DFT results

Calculations on a Hf atom (bonded to 1 H at 2.03 Å and 6 O at 2.05 to 2.19 Å; bonded to the added H; 3.5 Å into the amorphous HfO2 from the interface) at interstitial H (charge -1; 5.2 Å into the amorphous HfO2 from the interface) in a stack of a-HfO2-coated a-SiO2 with r2SCAN ΔSCF on HSE06 geometries (remark: atoms' shifts narrowly missed their lab check; one small model of the interface; includes a wider rearrangement of the stack; the frozen core made Hf's shifts 21% too large in test molecules) yield a core-level Hf 4f binding-energy shift (relative to the mean line inside the amorphous HfO2 without the defect) of -0.40 eV. Calculations on the (Cu_i–La_Hf) defect complex in monoclinic HfO2 in P2_1/c, No. 14 (charge +2, atom: Hf with 7 O at 2.04 to 2.21 Å and 1 Cu at 2.58 Å, 2.6 Å from the defect) with r2SCAN ΔSCF (remark: such values missed their lab check, which had only other elements; the frozen core may make Hf's shifts 10 to 20% too large) yield a core-level Hf 4f binding-energy shift (relative to the perfect crystal) of 0.47 eV, an initial-state part of the Hf 4f shift (relative to the perfect crystal) of 0.52 eV and a final-state (screening) part of the Hf 4f shift (relative to the perfect crystal) of -0.05 eV. With r2SCAN ΔSCF on HSE06+D3(BJ) geometries, we obtain for a Hf atom (bonded to 5 O at 1.90 to 2.12 Å; 2.2 Å from the defect's centre; 5.2 Å into the amorphous HfO2 from the interface) at an O vacancy (charge +2; 3.2 Å into the amorphous HfO2 from the interface) in a stack of amorphous HfO2 on monolayer WS2 (remark: atoms' shifts narrowly missed their lab check; one small model of the interface; the frozen core made Hf's shifts 21% too large in test molecules) a core-level Hf 4f binding-energy shift (relative to the same atom without the defect) of 0.77 eV. With r2SCAN ΔSCF on HSE06 geometries, we obtain for a Hf atom (bonded to 6 O at 1.94 to 2.22 Å; 2.4 Å from the defect's centre; 0.7 Å into the amorphous HfO2 from the interface) at an O vacancy (charge +2; 1.3 Å into the amorphous In2O3 from the interface) in a stack of a-HfO2-coated a-In2O3 (remark: atoms' shifts narrowly missed their lab check; one small model of the interface; includes a wider rearrangement of the stack; the frozen core made Hf's shifts 21% too large in test molecules) a core-level Hf 4f binding-energy shift (relative to the mean line inside the amorphous HfO2 without the defect) of -0.22 eV.